Calculated properties

PBEsol predicts that neutral interstitial fluorine in RbPb$_{2}$Br$_{5}$ in I4/mcm, No. 140 (32-atom supercell, elemental reference states) has a formation energy of -0.8 eV.

HSE06 predicts that an antimony-on-cobalt substitution in CoB$_{2}$O$_{4}$ (cobalt metaborate) in C2/c, No. 15 (with 25% antimony) (remark: not the ground state) has a calculated widest gap near the Fermi level of 1.527 eV, a calculated gap between filled and empty levels of 1.527 eV, a net spin moment of the cell of 8 μB and a largest spin moment on one atom of 2.535 μB.

r2SCAN predicts that YHfPt4Ga2 in P-6m2 has a formation energy of -1.1 eV per atom.

PBEsol predicts that SbGaO$_{3}$ in Cm, No. 8 has a bulk modulus of 81 GPa.

HSE06 gives a (11$\bar{2}$0)-oriented surface of Sc$_{4}$Ir$_{3}$Ag in R$\bar{3}$m, No. 166 (slab thickness = 4.6 Å) (remark: doubtful: it includes the strain energy of another functional's geometry) a surface energy of 1.5 J/m².

HSE06 gives Ta$_{2}$Ru in P4/mmm, No. 123 (remark: doubtful: it includes the strain energy of another functional's geometry) a formation energy of -0.4 eV per atom.

optB88-vdW predicts that a neutral C interstitial in Pd2O3 in Cmmm (30-atom cell, Pd-rich) (remark: doubtful: it includes the strain energy of another functional's geometry) has a formation energy of 2.1 eV.

PBEsol predicts that a (100)-oriented surface of orthorhombic lithium thioindate (slab thickness = 6.9 Å) has an electron affinity of 4.2 eV.

PET-MAD-S 1.6 (machine-learned potential) predicts that MgCd$_{4}$Se$_{2}$Te$_{3}$ in R3m, No. 160 (remark: without LO-TO splitting) has a highest zone-center phonon frequency of 280 cm⁻¹.

r2SCAN predicts that Sc$_{6}$Zn$_{7}$ in R$\bar{3}$m, No. 166 has a density of states within about 0.4 eV of the Fermi level of 0.958 states/eV per atom.

r²SCAN+rVV10 gives Ni substituting for Al in YPd5Al2 in Fmmm (1 in 8) a substitution energy of 2.2 eV.

r2SCAN gives a neutral W vacancy in W3Ge in Pm-3n (32-atom cell, W-rich) a formation energy of 1.0 eV.

PBEsol predicts that a (100)-oriented surface of LiAuS$_{2}$ in C2/m, No. 12 (slab thickness = 10.1 Å) has an ionization potential of 5.8 eV.

PBEsol predicts that a neutral H interstitial in Cu2Cr3AsS8 in R-3m (28-atom cell, from the pure elements) has a formation energy of 0.6 eV.

MS-B86bl gives Hf$_{3}$W$_{3}$C$_{4}$Si$_{2}$ in P3m1, No. 156 a density of states within about 0.4 eV of the Fermi level of 0.412 states/eV per atom.

HISS predicts that the (101) surface of MoSi2-type Au2Al in I4/mmm (9.3 Å film) has a density of states within about 0.2 eV of the Fermi level of 0.256 states/eV per atom.

LDA gives Na$_{2}$IrF$_{6}$ (sodium hexafluoroiridate(IV)) in P$\bar{3}$1m, No. 162 a largest spin moment on one atom of 0.677 μB.

LDA predicts that a (001)-oriented surface of MnP-type RhSb (slab thickness = 6.3 Å) has a calculated band gap of 0.0 eV.

vdW-DF2 gives neutral iron on the zinc site in MnFe$_{2}$ZnN in P4/mmm, No. 123 (30-atom host supercell) a density of states within about 0.4 eV of the Fermi level of 1.122 states/eV per atom, a spin polarisation near the Fermi level of -20.68 %, a net spin moment of the cell of 34.23 μB and a largest spin moment on one atom of 2.924 μB.

HSE12s predicts that a (100)-oriented surface of HfMoGe in Pnma, No. 62 (slab thickness = 13.9 Å) (remark: doubtful: it includes the strain energy of another functional's geometry) has a surface energy of 3.0 J/m².

PBEsol predicts that the (100) surface of Mn2Pt5Zn in Pbam (13.6 Å film) has a density of states within about 0.2 eV of the Fermi level of 0.670 states/eV per atom, a spin polarisation near the Fermi level of 24.95 % and a largest spin moment on one atom of 4.040 μB.

r2SCAN predicts that a (110)-oriented surface of Ta$_{4}$Nb$_{5}$Rh in P4/mmm, No. 123 (slab thickness = 9.2 Å) has a density of states within about 0.2 eV of the Fermi level of 1.075 states/eV per atom.

PBEsol predicts that a germanium-on-silicon substitution in Co$_{3}$Si in Fm$\bar{3}$m, No. 225 (substituted fraction x = 1/8) has a lattice constant a of 5.520 Å, a mean distance from the doped site to its 8 nearest neighbours of 2.425 Å and a change in volume per atom of 0.686 %.

r2SCAN predicts that a (100)-oriented surface of Zr$_{2}$Ta$_{3}$Ge$_{4}$ in P2$_{1}$/c, No. 14 (slab thickness = 13.0 Å) has a density of states within about 0.2 eV of the Fermi level of 0.410 states/eV per atom.